First-principles data

HISS gives a Ga dangling bond with two Sb and one O back-bond near the Al2O3/Ga-terminated GaSb(001) interface (0.0 Å into the GaSb from interface 1, the upper cation-terminated (001) face of GaSb against Al2O3, Fermi level at the VBM of GaSb, against H2 molecules) (remark: one site in one model; not checked against measurements) a defect formation energy from the H-passivated site, charge state +1 of 0.12 eV, a defect formation energy from the H-passivated site, charge state 0 of 0.77 eV and a defect formation energy from the H-passivated site, charge state -1 of 1.24 eV.